DFT results

Crystal, System, Functional, Remark, Result
gas-phase dissociative electron attachment e⁻ + Ru(allyl)(CO)3 → Ru(CO)3⁻ + allyl, -, ωB97M-V//ωB97X-D3(BJ), not checked against measurements; far from the other functionals, thermochemical threshold energy at 0 K 1.11 eV
Si(110) surface with all other surface sites capped by H, "reaction GeH3C4H9(g) → GeH2C4H9* + H* (dissociative adsorption) at two bonded surface atoms (bare Si and bare Si), 1.25 nm² supercell", HSE06-D3(BJ)//r2SCAN+rVV10, not checked against measurements; other bonds change too; the product isn't quite the equation's, reaction energy (from the separated reactants to the product) -1.34 eV
CH3CH2CH2(ads) → CH3CHCH2(ads) + H(ads) on the Ru(10-11) surface, -, r2SCAN+rVV10//rev-vdW-DF2, not checked against measurements, reaction energy (each species adsorbed separately) -0.56 eV
HF-induced splitting of Si(OSiH3)(OH)2-OSiH3 (SiO2 model cluster) at its Si–O bond with H3O⁺ as co-reactant under aqueous conditions, "3 additional explicit water molecules, 1 M preassociated etchant, associative pathway", PBE0-D3(BJ)/SMD//B3LYP-D4, this method missed its lab check, "Gibbs energy barrier at 25 °C (largest rise from the reactants or any minimum reached first) 72.6 kJ/mol; log10 of the Eyring rate per bond in s⁻¹ (25 °C, 1 mol/L of preassociated etchant) 0.1"
gas-phase dissociation Et2O → CH3CH2OCH2 + CH3, parent molecule: diethyl ether, CCSD(T)//ωB97X-D3(BJ), not checked against measurements, bond dissociation energy at 0 K 3.67 eV
β-Si3N4(0001) surface terminated with 6.0 NH2 and 6.0 NH per nm², "band of the scissor of NH2 bonded to Si (7 modes per cell) at the reacting site before the step N-H* + MoF6 → N-MoF5* + HF, 1.5 nm² surface cell", rev-vdW-DF2, not checked against measurements, "infrared intensity (per cell, field normal to the surface) 200 km/mol"
wurtzite GaN with As on 8.33% of the anion sites, "stress-free, Ga48N44As4 cell", HSE06, not checked against measurements, longitudinal sound speed along c at open circuit 7.80 km/s
"rs-MgO (16-f.u. supercell, 4 Mg replaced with Be)", "one special quasirandom structure, (001) film biaxially strained by 0%, space group P1, pseudocubic a ≤ b", PBEsol, the same calculation in r2SCAN+rVV10 missed its lab check; r2SCAN+rVV10 missed a lab check of how strain shifts anatase's soft mode, soft-mode frequency along a 383 cm-1; soft-mode frequency along b 383 cm-1; soft-mode frequency along c 424 cm-1; soft-mode share of the ionic permittivity along a 0.08; soft-mode share of the ionic permittivity along b 0.10; soft-mode share of the ionic permittivity along c 0.06
"TiN(111), with a full layer of O in the places of the next N, and H on one O in three, carrying the product of Mo(CO)6 → Mo(CO)5* + CO", "reaction Mo(CO)5* + H2 → Mo(CO)4(H2)* + CO, surface cell area 0.93 nm²", r2SCAN+rVV10, the precursor's own reaction is doubtful, length of the new Mo-H bond in the product 2.08 Å
aqueous-phase Si–H scission of Si(OH)3-H by HF, "3 extra explicit H2O, [etchant] = 1 M, associative pathway", DLPNO-CCSD(T)/CBS//B3LYP-D4 plus ωB97M-V/SMD solvation, this method missed its lab check, "Gibbs energy barrier at 25 °C (largest rise from the reactants or any minimum reached first) 77.0 kJ/mol; log10 of the Eyring rate per bond in s⁻¹ (25 °C, 1 mol/L of etchant) -0.7"
gas-phase dissociation Ti(vinyl)(OMe)3 → Ti(OMe)3 + C2H3, -, PBE0-D3(BJ)//ωB97X-D3(BJ), not checked against measurements, bond dissociation energy at 0 K 2.68 eV
adsorbate-free W(110), "I atom (bonded to 3 W of the surface; one of 2 alike) of reacted SiH2I2 (split into SiH2 (on W) and 2 × I (on W)), at a coverage of 0.88/nm²", r2SCAN on r2SCAN+rVV10 geometries, other products may be lower, "Bader charge of I (ground state) -0.38 e; Bader charge of I (with the core hole, counting its charge) -0.06 e; adsorbate's gain of Bader electrons with the core hole (which overstates the charge transfer) 0.75"
single Ru adatom on the Mo_0.75Pd_0.25 top layer of Mo(110), -, transition-state theory on RPBE with r2SCAN+rVV10's prefactor, not checked against measurements; the added element's arrangement is assumed, rate per path of hopping in the easiest direction (25 °C) 5.3e-09 s⁻¹; rate per path of hopping in the easiest direction (100 °C) 7.2e-05 s⁻¹; rate per path of hopping in the easiest direction (250 °C) 3.7 s⁻¹; rate per path of hopping in the easiest direction (400 °C) 1500 s⁻¹
polar orthorhombic (Pca21) HfO2 with Zr on 50% of the cation sites, "stress-free, one quasi-random Hf16Zr16O64 cell", r2SCAN+rVV10, not checked against measurements, mean optical permittivity 4.90
"p(2×2)-O/Ir(111) (0.25 ML, fcc hollow)", "N atom (in C6H19N3Si; bonded to 2 C and Si, and to Ir of the surface) of reacted SiH(NMe2)3 (rearranged), at a coverage of 0.98/nm²", r2SCAN ΔSCF on r2SCAN+rVV10 geometries, "its lab check passed, but had no case like this; other products may be lower", "core-level N 1s binding energy (from the Fermi level, calibrated to one measured line) 399.35 eV"
one Na atom on free-standing monolayer h-BN with a single N vacancy, -, RPBE on r2SCAN+rVV10 geometries, the same calculation in r2SCAN+rVV10 missed its lab check, "binding energy (at its deepest site, against the free atom, positive if bound) 0.92 eV; energy relative to the free atom (at the transition state for passing through) 3.90 eV; energy relative to an adatom on the pristine sheet (at its deepest site) -0.94 eV; energy relative to an adatom on the pristine sheet (at the transition state for passing through) 3.88 eV"